First-principles data

gaseous CoEt(CO)4⁺ (doublet, cation of: tetracarbonyl(ethyl)cobalt) was studied in ωB97X-D3(BJ), where its lowest Hirshfeld spin population on one carbonyl ligand equals 0.00 and its highest Hirshfeld spin population on one carbonyl ligand equals 0.03.
Within ωB97X-D3(BJ), gaseous Cr(C6H6)(CO)3⁺ (doublet, cation of: (benzene)tricarbonylchromium) is found to have a lowest Hirshfeld spin population on one carbonyl ligand of 0.00 and a highest Hirshfeld spin population on one carbonyl ligand of 0.06.